DFT results

Task: estimate the DFT-r2SCAN result for Ga_Ge at film site 10 of the a-Ti$_{0.50}$(Si,Ge)0.50/Si$_{0.5}$Ge$_{0.5}$ contact (8-fold Ti coordination, sample 17).
Answer: dopant-induced volume change ΔV 0.0589 Å³, energy retained once the dopant has been removed 0.00072 eV and magnitude of the residual volume change ΔV$_{res}$ after dopant removal 0.035 Å³

Q: What does DFT-r2SCAN give for the B-on-Si defect in atomic layer 4 (site 1, next to 4 Si atoms) of the Si/amorphous Ti$_{0.50}$Si$_{0.50}$ junction, sample 1?
A: The dopant-induced volume change ΔV is -12.5 Å³, the energy retained once the dopant has been removed is 0.00048 eV and the magnitude of the residual volume change ΔV$_{res}$ after dopant removal is 0.0081 Å³.

Q: What does DFT-r2SCAN give for substitutional B on Si site 1 (2 Ge and 2 Si neighbors) in layer 4 of the a-Ti$_{0.50}$(Si,Ge)0.50/Si$_{0.5}$Ge$_{0.5}$ interface (sample 1)?
A: The dopant-induced volume change ΔV is -11.1 Å³, the energy retained once the dopant has been removed is 0.00072 eV and the magnitude of the residual volume change ΔV$_{res}$ after dopant removal is 0.080 Å³.

Q: What does DFT-r2SCAN give for substitutional As on Si site 2 (2 Ge and 2 Si neighbors) in layer 3 of the a-Ti$_{0.50}$(Si,Ge)0.50/Si$_{0.5}$Ge$_{0.5}$ interface (sample 12)?
A: The dopant-induced volume change ΔV is 3.01 Å³, the energy retained once the dopant has been removed is 0.0019 eV and the magnitude of the residual volume change ΔV$_{res}$ after dopant removal is 0.23 Å³.